crystal & symmetry & system & method & remark & defect formation energy [eV] \\
\hline
MnBi2Se2Te2 & R-3m, no. 166 & neutral Mn_Te center, pure-element reservoirs, 28-atom supercell & PBE+D3(BJ) & - & 2.11 \\
indium(II) telluride & I4/mcm, no. 140 & neutral In_Te center, In-rich environment, 32 atoms per supercell & DFT (LDA) & doubtful: it includes the strain energy of another functional's geometry & 0.92 \\